crystal	space group	system	experiment	theory	remark	result
C54 titanium digermanide	-	-	resistivity = 20 μΩ cm	DFT (PBEsol)	-	phonon-limited resistivity at 300 K 13.2 μΩ cm
TiTaCu	P4/nmm	at 9 GPa	-	SevenNet-l3i5 (machine-learned potential)	-	lowest optical phonon at the zone centre (negative if imaginary) 84.96 cm⁻¹
Hf3TiC2Ge2	P3m1	-	-	DFT (PBEsol)	-	volume 14.9 Å³/atom
Ga7P5As2	R3m	-	-	DFT (PBEsol)	doubtful	static dielectric constant 13.4